Simulation summary

Ga6EuNa (space group P4/mmm, tetragonal) by DFT-PBE → cell length a 4.339 angstrom, lattice parameter c 8.605 angstrom, density 6.082 g cm⁻³, mean nearest-neighbour (NN) spacing 3.024 angstrom
ordered Ni$_2$Ge$_{0.5}$Si$_{0.5}$ (space group #187) by MACE-MPA-0 (machine-learned potential) → formation energy per atom -0.4 eV per atom
TiSi$_3$O$_8$ (space group #115), [001] axis strained uniaxially by +2% by DFT-PBEsol → mean atomic volume 19 Å3/atom
ordered Al$_{0.25}$Ga$_{0.75}$P (space group #215), (001) in-plane biaxial strain of +1.2% by PET-MAD-S 1.6 (machine-learned potential) → mean atomic volume 21 Å3/atom
LaTiSc$_2$O$_6$ (space group #155) by DFT-PBEsol → net spin moment 0.1 μB/atom
ZnSe, [110] axis strained uniaxially by -1.2% by DFT-PBEsol → calculated min. direct gap 1.196 eV [expt.: unstrained ZnSe (zincblende, F-43m): band gap 2.7 eV (298 K)]
MoSi$_2$C$_3$ (space group #156) by PET-OMat-S (machine-learned potential) → mean atomic volume 11 Å3/atom
Sc$_4$Al$_3$N$_7$ (space group #12) by DFT-HSE06 → calculated min. direct gap 2.354 eV
Si$_2$CN$_4$ (space group #41), (001) in-plane biaxial strain of -2.4% by PET-MAD-S 1.6 (machine-learned potential) → total energy per atom referenced to zero strain 15.43 meV per atom, mean in-plane stress (negative in compression) -6.864 GPa
Mn5Si3 (space group P63/mcm), on the lattice of Nb5Si3 by DFT-PBEsol → mean nearest-neighbour (NN) spacing 2.554 angstrom, average distance from the Mn site to its first coordination shell 2.952 angstrom
Cd$_6$S$_5$Se (space group #156), (10-10) in-plane biaxial strain of +0.8% by GLLB-SC → hole effective mass (harmonic mean over directions) 0.475 mₑ
Al$_5$InSb$_6$ (space group #157) by DFT (LDA) → cell length a 7.546 angstrom, lattice parameter c 7.178 angstrom, density 4.599 g cm⁻³, mean nearest-neighbour (NN) spacing 2.661 angstrom, shortest bond length from Sb to its first coordination sphere 2.637 angstrom, maximum first-shell Sb–neighbour separation r$_{max}$ 2.795 angstrom